NiV2F12 in P-1, sheet, 2 layers; HISS; magnetization M 0.13 μB per atom
Ta5VPt2 in P-4m2; GGA-PBEsol; magnetization M 0.06 μB per atom
Au2Ti(101) in I4/mmm, tetragonal, 15.8-Å-thick slab; r²SCAN; magnetization M 0.23 μB per atom
Rh3Co3Al2 in Pm; HSE06; magnetization M 0.83 μB per atom
Au3FeCr2Hf3Si6 in F222, orthorhombic; SOGGA; magnetization M 0.34 μB per atom
CrPt5 in Cmmm, (010) surface, 11.7 Å film; HSE06; magnetization M 0.52 μB per atom
Pd2Pt7NiCo2 in I4mm, tetragonal; HSE06; magnetization M 0.69 μB per atom
NiPd2CoFeMn3 in C2/m, monoclinic; HISS; magnetization M 2.42 μB per atom
CrPS3Te in C2/m; mTASK; magnetization M 0.50 μB per atom
Ni2Co20FeMn in Amm2, orthorhombic; BEEF-vdW (remark: doubtful: the result may owe much to the strain of another method's geometry); magnetization M 1.54 μB per atom
Al3PtFe2(101) in P4/mmm, tetragonal, 11.0-Å-thick slab; GGA-PBEsol; magnetization M 0.22 μB per atom
CdNi6Mn in P4/mmm, tetragonal; MGGAC; magnetization M 0.87 μB per atom
GdSi(010) in Pnma, orthorhombic, 5.8-Å-thick slab; HISS; magnetization M 3.71 μB per atom
VAgSrTe3(001) in P2_1/m, monoclinic, 9.4-Å-thick slab; GGA-PBEsol; magnetization M 0.33 μB per atom
Ni3Cs2S4(110) in Fmmm, orthorhombic, 10.1-Å-thick slab; r2SCAN+rVV10; magnetization M 0.11 μB per atom
MgSc2MnO6 in R-3, (11-20) surface, 5.3 Å film; HSE06; magnetization M 0.30 μB per atom
paramontroseite VO2(100), 4.6-Å-thick slab; HSE06; magnetization M 0.33 μB per atom
Zn3Ni4Mn2(001) in C2/m, monoclinic, 14.7-Å-thick slab; r²SCAN; magnetization M 0.94 μB per atom
RhFe4Zr5(110) in P4/mmm, tetragonal, 6.7-Å-thick slab; HSE06; magnetization M 0.63 μB per atom
AlPd6La2, slab cut parallel to the (10-10) plane, approximately 10 Å thick, indexed in the ordered unit cell, with Ce on the outermost La sites; PBEsol+SOC; magnetization M 0.10 μB per atom
CuRuCa2O6 in R3, rhombohedral; r²SCAN (remark: doubtful); magnetization M 0.10 μB per atom
ZnIr3Fe2(101) in P4/mmm, tetragonal, 10.4-Å-thick slab; HSE06; magnetization M 1.47 μB per atom
AlPtCoMn in F-43m, cubic; LDA; magnetization M 1.25 μB per atom
Hf2CrIn in P4/mmm, (110) surface, 6.9 Å film; GGA-PBEsol (remark: doubtful); magnetization M 0.26 μB per atom
RhCo3 in P4/mmm, (110) surface, 5.4 Å film; GGA-PBEsol; magnetization M 1.56 μB per atom
ErOF in R-3m, rhombohedral; GGA-PBEsol; magnetization M 1.00 μB per atom
MgY2CoO6 in R-3, (11-20) surface, 5.4 Å film; HSE06; magnetization M 0.30 μB per atom
NbFe2Te3 in P21/m; r2SCAN+rVV10; magnetization M 0.78 μB per atom
UNa2O3 in C2/m, monoclinic; optB86b-vdW+U+SOC; magnetization M 0.29 μB per atom
MoV2O6(001) in P4_2/mnm, tetragonal, 12.3-Å-thick slab; GGA-PBEsol; magnetization M 0.06 μB per atom
NiVSi(010) in Pnma, orthorhombic, 7.0-Å-thick slab; r²SCAN (remark: doubtful); magnetization M 0.15 μB per atom
PdPtFe2 in P4/mmm, tetragonal; HSE06; magnetization M 1.81 μB per atom